Computed values

| Formula | Space group | System | Method | Remark | Result |
|---|---|---|---|---|---|
| gas-phase dissociative electron attachment e⁻ + SnHEt → SnH + C2H5⁻ | - | - | PBE0-D3(BJ)//ωB97X-D3(BJ) | not checked against measurements | thermodynamic threshold (T = 0 K) 2.43 eV |
| rhombohedral AlLaO₃ | R-3c | substitutional C on the Al site | HSE06 | r2SCAN misplaces the host's 4f levels; a charge may not be stable; the host's gap may be too narrow; this method missed its lab check | charge-state transition level (0/+) referenced to the VBM 4.23 eV; charge-state transition level (0/+) under the CBM 1.19 eV; charge-state transition level (−/0) referenced to the VBM 4.34 eV; charge-state transition level (−/0) under the CBM 1.08 eV |
| gas-phase reaction Al(CH3CH(CH3)O)I2 → AlHI2 + CH3C(CH3)O | - | - | PBE0-D3(BJ) | the same calculation in ωB97M-V missed its lab check on main-group barriers; the saddle lies below the separated products | activation enthalpy of an individual reaction step at 298 K 112.3 kJ mol⁻¹; activation entropy at 298 K and 1 bar (one step) -10 J/(mol K) |
| Rh | Fm-3m | isolated 2.28 nm thick (100) slab, 12 atomic layers | r2SCAN | - | DOS at E_F 1.38 states/(eV atom) |
| interstitial oxygen in an orthorhombic-phase Hf₀.₅Zr₀.₅O₂ stack with (001)-oriented tungsten top and bottom electrodes | - | 6.6 Å from the electrode's outer plane at interface 1, in the orthorhombic Hf0.5Zr0.5O2, 7.5×10¹³ per cm² | r2SCAN | one site in one model; the defect moves or rebonds away from this site; the charge is unsure | defect charge state q at the Fermi level of the electrode -2 e |
| gas-phase dissociation SnH3Me → SnH3 + CH3 | - | - | r2SCAN-D4//ωB97X-D3(BJ) | not checked against measurements | D_0 2.66 eV |
| the Cu vacancy on Al-terminated C2/m CuAl(11-1) | - | top atoms shifted to the lowest form found in the cut's own cell, cell with β = 125° | PBEsol | the same calculation in r2SCAN missed its lab check on pure metals' adatoms; a lower path may exist; another, rearranged cut of this plane is lower; this form of the face wouldn't be stable in equilibrium | migration energy barrier in the [1-10] direction 1.52 eV; activation energy for migration across [1-10] 1.66 eV |
| monoclinic HfO2(010) between TiN(001) electrodes | - | O atom (bonded to 1 Hf at 1.93 Å, 1 Ti at 2.00 Å and 1 La at 2.18 Å; bonded to the added La; 1.9 Å into the monoclinic HfO2(010) from the electrode's outer plane) at La on Hf's site (2.8 Å into the monoclinic HfO2(010) from the electrode's outer plane) in a stack | r2SCAN ΔSCF | atoms' shifts narrowly missed their lab check; one small model of the interface; the stack has a lower, rebuilt form; the oxide's binding energies are probably too high | O 1s binding energy relative to the Fermi level, calibrated to one measured line 530.32 eV |
| gas-phase dissociative ionization e⁻ + WMe5 → WMe4⁺ + CH3 + 2 e⁻ | - | - | PBE0-D3(BJ)//ωB97X-D3(BJ) | not checked against measurements | thermodynamic threshold (T = 0 K) 8.20 eV |
| TaSi2 | P6222 | Ta on Si's site | r2SCAN + dilute-defect thermodynamics with r2SCAN vibrations | not checked against measurements | log₁₀ of the thermal-equilibrium defect concentration per lattice site at 400 °C at exact stoichiometry -23.7; base-10 logarithm of the equilibrium number of defects per lattice site at 400 °C in off-stoichiometric material with 0.2 at.% excess silicon -42.2; base-10 logarithm of the equilibrium number of defects per lattice site at 400 °C in off-stoichiometric material with 0.2 at.% excess tantalum -2.7 |
| m-HfO₂ | - | substitutional Na on the Hf site | r2SCAN with HSE06 band edges + a polaron self-interaction correction | a charge may not be stable; the host's gap may be too narrow; the carriers probably lie mostly on the host's atoms | charge-state transition level (3−/2−) referenced to the VBM 1.65 eV; charge-state transition level (3−/2−) under the CBM 4.03 eV |
| reaction of [Zn(H₂O)₆]²⁺ with C₄H₄O₄²⁻ in water to give [Zn(C₄H₄O₄)(H₂O)₅] and H₂O | - | ligand, in any protonation state: succinate | r2SCAN-D4/SMD//B3LYP-D4 with no outer waters | the same calculation in ωB97M-V/SMD missed its lab check; the method's mean absolute error on like measurements is 8.8 log units | base-10 logarithm of the binding constant K at 25 °C 12.4 |
| Os | P6₃/mmc | isolated 1.9 nm thick (10-10) slab, 16 atomic layers, both faces Os-terminated and cut 0.79 Å above the next layer, 300 K, current along [1-210] | r2SCAN | not checked against measurements; magnetic here, unlike the bulk, perhaps spuriously; functionals differ widely on its moments | G_ball/W (ΔE_F = -0.2 eV) 27.6 G₀/nm; G_ball/W (ΔE_F = -0.1 eV) 28.9 G₀/nm; G_ball/W (ΔE_F = +0.1 eV) 28.6 G₀/nm; G_ball/W (ΔE_F = +0.2 eV) 28.7 G₀/nm |
| NH₂/NH-terminated amorphous Si₃N₄ (4.3 and 4.3 groups/nm², respectively) following the adsorption step Mo(cht)(CO)₃ → Mo(cht)(CO)₂* + CO | - | reaction Mo(cht)(CO)2* + H2 → Mo(cht)(CO)2(H2) (which leaves the surface), 1.16 nm² cell | r2SCAN+rVV10 | not checked against measurements; a lower path may exist; its edge-sharing tetrahedra may be unusually reactive; one patch of a glass that a learned potential made; the slab has a lower form | reaction barrier from the adsorbed state 1.01 eV; E_TS relative to the separated reactants 0.93 eV |
| Cu₂O(100) model of the Cu native oxide, with 5.6 bridging OH sites per nm² | - | inhibitor layer of aniline (bound by aniline + OH* → C6H6N* + H2O), 1.43 nm² cell | HSE06-D3(BJ)//r2SCAN+rVV10 | r2SCAN+rVV10 missed its lab check on layers' densities and losses | ΔE_rxn per added molecule, 4.2 → 4.9 nm⁻² 0.15 eV |
| substitutional nitrogen impurity (N_O) in low-density (5.53 g cm⁻³) amorphous InGaZnO₄ | - | charge -1, as a nitride ion, with N bonded to Zn at 2.00 Å, Zn at 2.00 Å, In at 2.10 Å, In at 2.12 Å | r2SCAN | a learned potential made the glass | highest harmonic vibrational frequency of the defect atoms (host fixed) 656 1/cm; net atomic charge of that N from Bader analysis -1.51 e |
| clean molybdenum (110) surface | - | MoO2Cl2 adsorbed on a full inhibitor layer of bis(dimethylamino)dimethylsilane (bound by SiMe2(NMe2)2 → SiC6H17N2* + ½ H2; 2.0 per nm²), 1.54 nm² cell | transition-state theory on rev-vdW-DF2//r2SCAN+rVV10 | not checked against measurements; the adsorbed precursor is ionized, so this holds only at about one per cell; with estimated vibrations | Arrhenius parameter E_a of molecular desorption at 400 °C 1.01 eV; log10 of the rate coefficient for molecular desorption in s⁻¹ at 250 °C 6.6; log10 of the rate coefficient for molecular desorption in s⁻¹ at 400 °C 8.8; log10 of the rate coefficient for molecular desorption in s⁻¹ at 550 °C 10.2 |
| the reaction Co(acac)2(g) + 2 SiH2I2(g) → CoSi2(s) + 3 C2H2(g) + 4 CO(g) + 6 H2(g) + 2 I2(g) | - | acac: acetylacetonate | r2SCAN+rVV10//rev-vdW-DF2 | this method missed its lab check, putting depositions too far uphill | electronic energy of reaction 16.01 eV; free energy of reaction, ΔG_r, at 200 °C and a partial pressure of 1 bar for each gas 6.59 eV; free energy of reaction, ΔG_r, at 300 °C and a partial pressure of 1 bar for each gas 4.93 eV; free energy of reaction, ΔG_r, at 400 °C and a partial pressure of 1 bar for each gas 3.27 eV |
| an isolated pair of neutral Sc and Fe atoms | - | lowest electronic state found, relative to the separate atoms | scalar-relativistic r2SCAN | not checked against measurements | pair potential V(r) at r = 1.8 Å -2.214 eV |
| Y5Ge3 | P63/mcm | r2SCAN structure | r2SCAN + spin-orbit coupling + Boltzmann transport with a constant mean free path | the same calculation in r2SCAN missed its lab check | 1/(e·abs(mean R_H)) at 295 K 0.396 ×10²² cm⁻³; Hall mobility μ_H at 295 K per nanometer of mean free path 3.63 cm² V⁻¹ s⁻¹ |
| gaseous In(SiClF2)Cl2 | - | - | ωB97X-D3(BJ) | - | dipole moment μ 1.65 D |
| the reaction Ta(NH3)Cl* → Ta(NH3)* + Cl* on N-terminated ε-TaN(10-11) | - | - | RPBE//rev-vdW-DF2 | this method puts whole depositions too far uphill | ΔE_rxn (species adsorbed separately) 0.27 eV |
| silver–tellurium neutral-atom pair in isolation | - | lowest electronic state found | scalar-relativistic r2SCAN | - | highest occupied one-electron energy level at an internuclear separation of 0.8 Å -1.61 eV; highest occupied one-electron energy level at an internuclear separation of 0.9 Å -1.56 eV; highest occupied one-electron energy level at an internuclear separation of 1 Å -4.15 eV; highest occupied one-electron energy level at an internuclear separation of 1.1 Å -5.86 eV; highest occupied one-electron energy level at an internuclear separation of 1.2 Å -6.11 eV; highest occupied one-electron energy level at an internuclear separation of 1.3 Å -5.79 eV |
| AlRh | Pm-3m | disorder due to antisite defects, long-range order parameter 0.75, where 1 is ordered and 0 random | LDA on PBEsol geometries | - | DOS at E_F 0.42 states/(eV atom); ΔE per atom with respect to the ideal crystal 0.248 eV per atom |